| Compound | Symmetry | System | Method | Remark | Result |
|---|---|---|---|---|---|
| amorphous In-Ga-Zn oxide (In:Ga:Zn = 1:4:1) | - | Ga atom (with a share of the trapped electrons; neighbours O at 1.86, 1.87 and 2.00 Å; nearest metal Ga at 2.47 Å; 1.52 Å from the defect) at an O vacancy (charge 0; the missing O was bonded to 3 Ga; nearest metals Ga at 1.5 Å, Ga at 1.7 Å, Ga at 2.5 Å, Ga at 3.3 Å and Ga at 3.5 Å) | HSE06 ΔSCF on r²SCAN geometries | not checked against measurements; a learned potential made the glass | Ga 2p core-level binding energy shift relative to the Ga average in the defect-free film -0.45 eV |
| am-Ga2O3 | - | Ga atom (with a share of the trapped electrons; neighbours O at 1.87, 1.89 and 1.92 Å; nearest metal Ga at 2.46 Å; 1.53 Å from the defect) at an O vacancy (charge 0; the missing O was bonded to 3 Ga; nearest metals Ga at 1.4 Å, Ga at 1.5 Å, Ga at 2.8 Å, Ga at 3.2 Å and Ga at 3.3 Å) | r²SCAN ΔSCF | not checked against measurements; a learned potential made the glass | Ga 2p core-level binding energy shift relative to the Ga average in the defect-free film -0.53 eV |
| amorphous In-Ga-Zn-O (In:Ga:Zn = 1:3:6) | - | Ga atom (neighbours O at 1.83, 1.83, 1.85 and 1.93 Å; nearest metal Ga at 3.01 Å; 2.48 Å from the defect) at interstitial H (charge +1; as a hydroxyl; nearest metals Ga at 2.4 Å, Ga at 2.5 Å, Zn at 2.8 Å, In at 3.4 Å and Zn at 3.5 Å) | r²SCAN ΔSCF | not checked against measurements; a learned potential made the glass; without the cell's charged background, about 0.2 eV higher per unit of positive charge | Ga 2p core-level binding energy shift relative to the Ga average in the defect-free film 0.42 eV |
| a-GaZnO (Ga:Zn = 1:1) | - | Ga atom (neighbours O at 1.82, 1.90, 1.98 and 2.25 Å; H at 1.67 Å; nearest metal Zn at 2.87 Å; 1.67 Å from the defect) at an O vacancy holding two H (charge 0; as two H on metals; the missing O was bonded to 2 Ga and 1 Zn; nearest metals Ga at 1.8 Å, Zn at 2.0 Å, Zn at 3.0 Å, Zn at 3.1 Å and Ga at 3.2 Å) | HSE06 ΔSCF on r²SCAN geometries | not checked against measurements; a learned potential made the glass; includes a lasting rearrangement of the glass | Ga 2p core-level binding energy shift relative to the Ga average in the defect-free film 0.40 eV |
| zinc-blende GaP | F-43m | Cu on Ga's site, charge -2, atom: Ga with 4 P at 2.32 to 2.38 Å, 3.8 Å from the defect | PBEsol ΔSCF on r²SCAN geometries | such values missed their lab check, which had only other elements; one k-point can split like atoms by about 0.3 eV | Ga 2p binding energy shift with respect to the pristine bulk -0.66 eV |
| a-InGaO (In:Ga = 3:1) | - | metal atom (of those within 4 Å) whose 1s level changes most at an O vacancy (charge +2) | HSE06 ΔSCF on r²SCAN geometries | not checked against measurements; a learned potential made the glass; without the cell's charged background, about 0.2 eV higher per unit of positive charge; some sites aren't minima in HSE06; some sites include a lasting rearrangement of the glass | ΔEB(Ga 2p) relative to the Ga average in the defect-free film (mean of 8 sites where the atom is Ga) 0.15 eV; Ga 2p XPS binding-energy shift from the element's average in the defect-free film (lowest of 8 sites occupied by Ga) -0.64 eV; XPS binding-energy shift of Ga 2p from the gallium average in the defect-free film (highest value among 8 sites where the probed atom is Ga) 0.58 eV; Ga 2p core-level shift (CLS) averaged over the 5 sites with 4 O as bonded neighbours and referenced to the mean Ga binding energy in the defect-free film 0.17 eV; Ga 2p core-level shift (CLS) averaged over the 3 sites with 5 O as bonded neighbours and referenced to the mean Ga binding energy in the defect-free film 0.12 eV; ΔEB(In 3d) relative to the In average in the defect-free film (mean of 27 sites where the atom is In) 0.41 eV |
| SiO2 on (1-100)-oriented GaN | - | Ga atom (bonded to 3 N at 1.85 to 1.88 Å; 2.4 Å from the defect's centre; 3.3 Å into the GaN from the interface) at an N vacancy (charge +3; 4.4 Å into the GaN from the interface) in a stack | HSE06 ΔSCF | atoms' shifts narrowly missed their lab check; one small model of the interface | Ga 2p chemical shift relative to the same atom in the absence of the defect 2.21 eV |
| a-GaZnO (Ga:Zn = 2:1) | - | Ga atom (neighbours O at 1.86, 1.87, 1.89 and 2.18 Å; H at 1.72 Å; nearest metal Ga at 2.87 Å; 1.72 Å from the defect) at an O vacancy holding one H (charge -1; as H on metal; the missing O was bonded to 2 Ga and 1 Zn; nearest metals Ga at 1.8 Å, Ga at 1.9 Å, Ga at 3.1 Å, Ga at 3.1 Å and Zn at 3.3 Å) | r²SCAN ΔSCF | not checked against measurements; a learned potential made the glass; metals trap two of the electrons; without the cell's charged background, about 0.2 eV higher per unit of positive charge | Ga 2p core-level binding energy shift relative to the Ga average in the defect-free film 0.48 eV |
| amorphous In-Ga-Zn-O (In:Ga:Zn = 1:1:4) | - | metal atom (of those within 4 Å) whose 1s level changes most at interstitial H (charge +1) | HSE06 ΔSCF on r²SCAN geometries | not checked against measurements; a learned potential made the glass; without the cell's charged background, about 0.2 eV higher per unit of positive charge; some sites include a lasting rearrangement of the glass | ΔEB(Ga 2p) relative to the Ga average in the defect-free film (mean of 4 sites where the atom is Ga) 0.37 eV; Ga 2p XPS binding-energy shift from the element's average in the defect-free film (lowest of 4 sites occupied by Ga) 0.12 eV; XPS binding-energy shift of Ga 2p from the gallium average in the defect-free film (highest value among 4 sites where the probed atom is Ga) 0.61 eV; ΔEB(Zn 2p) relative to the Zn average in the defect-free film (mean of 14 sites where the atom is Zn) 0.19 eV; Zn 2p XPS binding-energy shift from the element's average in the defect-free film (lowest of 14 sites occupied by Zn) -0.56 eV; XPS binding-energy shift of Zn 2p from the zinc average in the defect-free film (highest value among 14 sites where the probed atom is Zn) 0.86 eV |
| amorphous In-Ga-Zn-O (In:Ga:Zn = 3:1:1) | - | Ga atom (neighbours O at 1.83, 1.88, 2.08 and 2.25 Å; H at 1.66 Å; nearest metal In at 3.09 Å; 1.66 Å from the defect) at an O vacancy holding one H (charge +1; as H on metal; the missing O was bonded to 2 In and 1 Ga; nearest metals Ga at 1.8 Å, In at 2.1 Å, In at 2.6 Å, In at 3.2 Å and In at 3.7 Å) | LAK ΔSCF on r²SCAN geometries | not checked against measurements; a learned potential made the glass; without the cell's charged background, about 0.2 eV higher per unit of positive charge | Ga 2p core-level binding energy shift relative to the Ga average in the defect-free film 0.63 eV |
| amorphous In-Ga-Zn-O (In:Ga:Zn = 1:1:2) | - | Ga atom (with a share of the trapped electrons; neighbours O at 1.87, 1.90 and 1.90 Å; nearest metal Zn at 2.42 Å; 1.63 Å from the defect) at an O vacancy with one H 3.4 Å away (charge -1; as H on metal; the missing O was bonded to 1 Ga and 3 Zn; the metals nearest to the vacant site are Zn at 1.5 Å, Ga at 1.6 Å, Zn at 2.8 Å, Zn at 3.3 Å and Zn at 3.4 Å) | r²SCAN ΔSCF | not checked against measurements; a learned potential made the glass; metals trap two of the electrons, and in HSE06 such forms are almost never as stable as charge +1; without the cell's charged background, about 0.2 eV higher per unit of positive charge | Ga 2p core-level binding energy shift relative to the Ga average in the defect-free film -0.73 eV |
| amorphous In-Ga-Zn-O (In:Ga:Zn = 10:1:1) | - | Ga atom (with a share of the trapped electrons; neighbours O at 1.87, 1.88 and 1.89 Å; nearest metal In at 2.76 Å; 1.61 Å from the defect) at an O vacancy with one H 2.5 Å away (charge -1; as H on metal; the missing O was bonded to 2 In and 1 Ga; the metals nearest to the vacant site are In at 1.4 Å, Ga at 1.6 Å, In at 2.2 Å, In at 3.2 Å and In at 3.5 Å) | HSE06 ΔSCF on r²SCAN geometries | not checked against measurements; a learned potential made the glass; metals trap two of the electrons, and in HSE06 such forms are almost never as stable as charge +1; without the cell's charged background, about 0.2 eV higher per unit of positive charge | Ga 2p core-level binding energy shift relative to the Ga average in the defect-free film 0.07 eV |
| a-InGaO (In:Ga = 1:5) | - | Ga atom (with a share of the trapped electrons; neighbours O at 1.94, 2.00, 2.01 and 2.20 Å; nearest metal Ga at 2.54 Å; 3.38 Å from the defect) at interstitial H (charge -1; as a hydroxyl; nearest metals Ga at 2.4 Å, Ga at 2.5 Å, Ga at 2.5 Å, Ga at 2.7 Å and Ga at 2.8 Å) | LAK ΔSCF on r²SCAN geometries | not checked against measurements; a learned potential made the glass; metals trap two of the electrons, and in HSE06 such forms are almost never as stable as charge +1; without the cell's charged background, about 0.2 eV higher per unit of positive charge | Ga 2p core-level binding energy shift relative to the Ga average in the defect-free film -0.21 eV |
| a-InGaO (In:Ga = 1:2) | - | Ga atom (neighbours O at 1.81, 1.82, 1.84 and 1.92 Å; nearest metal Ga at 2.91 Å; 2.51 Å from the defect) at interstitial H (charge +1; as a hydroxyl; nearest metals Ga at 2.5 Å, In at 2.6 Å, Ga at 2.7 Å, Ga at 2.8 Å and In at 3.2 Å) | HSE06 ΔSCF on r²SCAN geometries | not checked against measurements; a learned potential made the glass; without the cell's charged background, about 0.2 eV higher per unit of positive charge | Ga 2p core-level binding energy shift relative to the Ga average in the defect-free film 0.39 eV |
| monoclinic zirconium(IV) oxide | P21/c, no. 14 | Ga_Zr-Ge_Zr associate, charge -3, atom: Ga with 6 O at 1.93 to 2.31 Å, part of the defect | PBEsol ΔSCF on r²SCAN geometries | such values missed their lab check, which had only other elements | ΔEB(Ga 2p) relative to Ga_Zr (q = -1) -0.43 eV |
| amorphous In-Ga-Zn-O (In:Ga:Zn = 2:3:1) | - | Ga atom (with a share of the trapped electrons; neighbours O at 1.88, 1.90 and 1.91 Å; nearest metal Ga at 2.38 Å; 2.33 Å from the defect) at interstitial H (charge -1; as a hydroxyl; nearest metals Ga at 2.1 Å, Ga at 2.3 Å, In at 2.4 Å, Zn at 2.7 Å and Zn at 3.2 Å) | r²SCAN ΔSCF | not checked against measurements; a learned potential made the glass; the structure isn't a minimum in HSE06; metals trap two of the electrons, and in HSE06 such forms are almost never as stable as charge +1; without the cell's charged background, about 0.2 eV higher per unit of positive charge | Ga 2p core-level binding energy shift relative to the Ga average in the defect-free film -0.83 eV |
| all-amorphous HfO2-on-InGaZnO4 stack | - | Ga atom (bonded to 3 O at 1.83 to 1.94 Å and 1 In at 2.64 Å; 2.3 Å from the defect's centre; 6.8 Å into the amorphous InGaZnO4 from the other interface) at an O vacancy with added 2 H (charge +2; 5.1 Å into the amorphous InGaZnO4 from the interface) in a stack | r²SCAN ΔSCF on HSE06 geometries | atoms' shifts narrowly missed their lab check; one small model of the interface; includes a wider rearrangement of the stack; the passivant doesn't stay bonded at the defect | Ga 2p core-level shift with respect to the mean binding energy in the interior of a-InGaZnO4 without the defect 0.17 eV |
| CuAu-I ordered InGaAs2 | P-4m2 | Hg on Ga's site, In and Ga in alternate (001) planes (the real alloy is mostly random), charge -1, atom: Ga with 4 As at 2.42 to 2.49 Å, 4.2 Å from the defect | HSE06 ΔSCF on r²SCAN geometries | such values missed their lab check, which had only other elements; one k-point can split like atoms by about 0.3 eV | Ga 2p binding energy shift with respect to the pristine bulk -0.29 eV |
| epitaxial Al0.25Ga0.75N on GaN(0001) with no misfit strain relaxation | - | Ga atom (bonded to 3 N at 1.96 to 2.01 Å; 1.9 Å from the defect's centre; 1.6 Å into the Al0.25Ga0.75N from the interface at the Ga face (0001) of GaN) at an N vacancy (charge 0; spin moment 1 μB; 1.0 Å into the Al0.25Ga0.75N from the interface at the Ga face (0001) of GaN) in a stack | HSE06 ΔSCF | atoms' shifts narrowly missed their lab check; one small model of the interface; the alloy is an ordered stand-in; the mean of any spin-split line; includes this model's interface dipole | ΔBE(Ga 2p) vs. the interior average of defect-free GaN -0.11 eV |
| a-GaZnO (Ga:Zn = 5:1) | - | Ga atom (with a share of the trapped electrons; neighbours O at 1.89, 1.90, 1.95 and 2.10 Å; nearest metal Ga at 2.38 Å; 1.45 Å from the defect) at an O vacancy with one H 3.9 Å away (charge -1; as H on metal; the missing O was bonded to 2 Ga and 2 Zn; the metals nearest to the vacant site are Ga at 1.4 Å, Ga at 1.7 Å, Ga at 2.1 Å, Ga at 3.0 Å and Ga at 3.6 Å) | LAK ΔSCF on r²SCAN geometries | not checked against measurements; a learned potential made the glass; metals trap two of the electrons; without the cell's charged background, about 0.2 eV higher per unit of positive charge | Ga 2p core-level binding energy shift relative to the Ga average in the defect-free film -0.88 eV |
| wurtzite gallium mononitride | - | point defect Ti_i, charge +4, atom: Ga with 4 N at 1.83 to 2.25 Å, 1 Ti at 2.58 Å and 1 Ga at 2.64 Å, 2.6 Å from the defect | PBEsol ΔSCF on r²SCAN geometries | such values missed their lab check, which had only other elements | Ga 2p binding energy shift with respect to the pristine bulk 2.26 eV |
| a-InGaO (In:Ga = 2:1) | - | Ga atom (with a share of the trapped electrons; neighbours O at 1.85, 1.85 and 1.88 Å; nearest metal In at 2.64 Å; 2.77 Å from the defect) at interstitial H (charge -1; as a hydroxyl; nearest metals In at 2.5 Å, In at 2.7 Å, In at 2.7 Å, In at 2.7 Å and In at 2.8 Å) | r²SCAN ΔSCF | not checked against measurements; a learned potential made the glass; metals trap two of the electrons, and in HSE06 such forms are almost never as stable as charge +1; includes a lasting rearrangement of the glass; without the cell's charged background, about 0.2 eV higher per unit of positive charge | Ga 2p core-level binding energy shift relative to the Ga average in the defect-free film -0.23 eV |
| amorphous Ga-Zn oxide (Ga:Zn = 1:5) | - | Ga atom (neighbours O at 1.81, 1.86, 1.86 and 1.87 Å; nearest metal Zn at 2.73 Å), defect-free, quenched sample 6 | LAK ΔSCF on r²SCAN geometries | not checked against measurements; a learned potential made the glass | Ga 2p core-level binding energy shift relative to the Ga average in the defect-free film 0.08 eV |
| amorphous In-Ga-Zn-O (In:Ga:Zn = 5:1:3) | - | Ga atom (neighbours O at 1.89, 1.91, 1.98 and 2.11 Å; H at 1.61 Å; nearest metal In at 2.99 Å; 1.61 Å from the defect) at an O vacancy with one H 3.8 Å away (charge -1; as H on metal; the missing O was bonded to 1 Ga and 2 Zn; the metals nearest to the vacant site are In at 1.6 Å, In at 1.8 Å, Zn at 1.9 Å, Zn at 3.5 Å and In at 3.6 Å) | LAK ΔSCF on r²SCAN geometries | not checked against measurements; a learned potential made the glass; it may ionize in a larger cell; metals trap two of the electrons, and in HSE06 such forms are almost never as stable as charge +1; without the cell's charged background, about 0.2 eV higher per unit of positive charge | Ga 2p core-level binding energy shift relative to the Ga average in the defect-free film 0.35 eV |